Calculated properties

Crystal & System & Functional & Remark & Harmonic frequency ω of the band's lowest-frequency mode [cm⁻¹] & ν̃_harm of the band's highest-wavenumber component [cm⁻¹] \\
\hline
Si(001)-(2×1) surface covered with adsorbed hydrogen & band of the bend of SiH bonded to three Si (2 modes per cell) at the reacting site before the step BH3(g) + H* → BH2* + H2(g) (at a surface Ge atom next to Si), 2.4 nm² supercell & r²SCAN+rVV10 & - & 612 & 622 \\
SiO2(101) (α-cristobalite, 4.9 single silanols/nm²) & band of the umbrella of CH3 bonded to N (3 modes per cell) at the reacting site after the step O-H* + Hf(NEtMe)4 → O-Hf(NEtMe)3* + HNEtMe, 1.6 nm² supercell & r²SCAN+rVV10 & such values missed their lab check in r2SCAN+rVV10; the product may have lower forms & 1428 & 1442 \\